DFT results

AuBiCo₆In₄ (space group P3m1) by r²SCAN => total magnetic moment per atom 0.77 Bohr magnetons per atom
ZnMn₂CrO₆ (space group R3), (0001) biaxial strain, ε = +0.75% by SOGGA11 => total magnetic moment per atom 0.40 Bohr magnetons per atom
Pb₄MnSe₂Te₃ (space group I4mm), under biaxial strain of +2.4% in the (001) plane, other dimensions fixed by r²SCAN (remark: not the ground state) => total magnetic moment per atom 0.50 Bohr magnetons per atom
Hf₃VSe₈ (space group R-3m) by MN15-L (remark: doubtful) => total magnetic moment per atom 0.09 Bohr magnetons per atom
molybdenum(IV) oxide (space group C2/m) by GGA-PBEsol => total magnetic moment per atom 0.64 Bohr magnetons per atom
Pd₄FeNi₄ (space group I4/mmm) by GGA-PBEsol => total magnetic moment per atom 0.78 Bohr magnetons per atom
NbFeBC (space group P4/nmm) by GGA-PBEsol => total magnetic moment per atom 0.38 Bohr magnetons per atom
RbKCo4Te4 (space group C2/m), spins alternating (110) planes by r²SCAN => total magnetic moment per atom 0.00 Bohr magnetons per atom
IrMn (space group P4/mmm), applied [110]–[001] shear of +2.4% by BEEF-vdW => total magnetic moment per atom 0.00 Bohr magnetons per atom
1T-Li₂NiO₂, magnetic configuration: parallel by LDA => total magnetic moment per atom 0.40 Bohr magnetons per atom
TaCo₂ (space group C2/m) by optB86b-vdW => total magnetic moment per atom 0.05 Bohr magnetons per atom
Ti6Fe2Co3Ir (space group I4mm), -4.5% biaxial strain in the (110) plane, other dimensions held by GGA-PBEsol => total magnetic moment per atom 0.14 Bohr magnetons per atom
ZnMnO₂F₂ (space group Cmmm) by MS-PBEl => total magnetic moment per atom 0.50 Bohr magnetons per atom
V₂Fe (space group P-3m1), at the lattice parameters of V₂Ru by LDA => total magnetic moment per atom 0.00 Bohr magnetons per atom
Fe5Al3 (space group Cmmm), +1.5% uniaxial strain along [001], other dimensions held by WC => total magnetic moment per atom 0.41 Bohr magnetons per atom
Fe3CoSi4 (space group R3), +3.6% biaxial strain in the (0001) plane by r²SCAN => total magnetic moment per atom 0.44 Bohr magnetons per atom